DFT results

crystal & space group & case & functional & remark & result \\
\hline
Li2NiCoO4 & No. 10 & - & r2SCAN+U & - & formation energy -1.59 eV per atom \\
KLiCo2Ga5 & No. 140 & - & DFT (PBEsol) & the magnetic order is undecided & largest atomic moment 0.36 μB; magnetisation 0.05 T; size of the spin polarisation at Fermi level 3 %; lead of parallel spins over the best other order 0.0 meV per magnetic atom \\
ZrNi4In & F-43m & - & r2SCAN meta-GGA & - & bulk modulus 180 GPa \\
LuB2C2 & No. 55 & - & DFT (PBEsol) & - & net magnetic moment 0.00 μB per atom \\
WMoO6 & No. 11 & (001) facet & r2SCAN+rVV10 & - & semilocal ionisation energy 8.77 eV; semilocal electron affinity 6.96 eV \\
Bi31MoAs16S32 & Pm & - & r2SCAN+rVV10 & - & volume 25.5 Å³ per atom \\
LiZn2InSeS3 & No. 10 & - & HSE06 hybrid DFT & - & computed least direct gap 2.56 eV \\
CsY2Te3 & No. 164 & - & r2SCAN+rVV10 & - & bulk modulus 39 GPa \\
InGa3Sb4 & P-43m & - & a learned potential, on slabs that it relaxed and DFT didn't & - & mean surface energy of the equilibrium shape, from slabs that a learned potential relaxed and DFT didn't 0.67 J/m²; share of the equilibrium shape on its main form of face, from slabs that a learned potential relaxed and DFT didn't 90 %; flatness of the equilibrium shape, from slabs that a learned potential relaxed and DFT didn't 1; elongation of the equilibrium shape, from slabs that a learned potential relaxed and DFT didn't 1; sphericity of the equilibrium shape, from slabs that a learned potential relaxed and DFT didn't 0.93 \\
GdFeSc30Te16Se32 & Pmm2 & - & r2SCAN+rVV10 & - & volume 26.6 Å³ per atom \\
RhPd4ZnI & No. 123 & - & r2SCAN meta-GGA & - & density 9.89 g/cm³; cohesive energy 3.63 eV/atom; states at Fermi level 0.526 per eV per atom \\
TaNbPt4 & C2/m & - & r2SCAN meta-GGA & - & formation energy -0.79 eV per atom \\
RbTi4GeO2Te2 & P4/mmm & - & r2SCAN meta-GGA & - & formation energy -1.67 eV per atom \\
MgZnGeO4 & P4122 & - & HSE06 hybrid DFT & - & formation energy -2.05 eV per atom \\
Y2W3O12 & P213 & (210) surface & r2SCAN meta-GGA & perhaps lowered by a distortion & surface energy 0.65 J/m² \\
K2TaMo5Te6 & Pm & - & r2SCAN meta-GGA & - & formation energy -0.59 eV per atom \\